First-principles data

According to HSE06-D3(BJ)//r2SCAN+rVV10, the reaction N-H* + MoO2Cl2 → N-MoO2Cl* + HCl (first ligand exchange) on Si(100)-(2×1) with each dimer carrying NH2 on one atom and H on the other, NH2 always on the same side of the row (1.18 nm² cell) (remark: not checked against measurements) has a ΔE_ads before reaction (negative if bound) of -1.36 eV, an energy of reaction between isolated reactants and isolated products of -0.22 eV, a reaction energy from separated reactants to adsorbed products, before desorption of -1.16 eV and a ΔE_des of the gaseous product of 0.94 eV.

At the HSE06-D3(BJ)//r2SCAN+rVV10 with a ωB97M-V cluster correction level, the etch step (*O)3SiF + COF2(g) → (*O)2SiF2 + *OCOF (COF2 breaking the Si-O back bond) on low-cristobalite SiO2(101) carrying 4.9 single silanol (≡Si–OH) sites per nm² (1.63 nm² cell) (remark: not checked against measurements) shows an energy of adsorption before reaction (negative = favourable) of -0.42 eV and a product energy relative to the separated reactants of 0.08 eV.